Simulation summary

r2SCAN predicts that a V_O–2H complex near the Al₂O₃/GaN(0001) interface (amorphous Al₂O₃ on GaN(0001) (Ga face), interface no. 1, 0.8 Å from the interface into the Al₂O₃) (remark: one site in one model; the same calculation in HSE06 missed its lab check) has a trap energy ET − EV for the +2/0 transition, with respect to the GaN valence band of 1.66 eV.
HISS gives an N vacancy with added H and F near the interface of Si3N4 on the polar faces of GaN (1.4 Å deep in GaN, interface 1, Ga-face (0001) GaN/Si₃N₄) (remark: one site in one model; a metastable level in HSE06; the same calculation in HSE06 missed its lab check) a trap energy ET − EV for the +3/+2 transition, with respect to the GaN valence band of 2.77 eV and a trap energy ET − EV for the +2/+1 transition, with respect to the GaN valence band of 2.20 eV.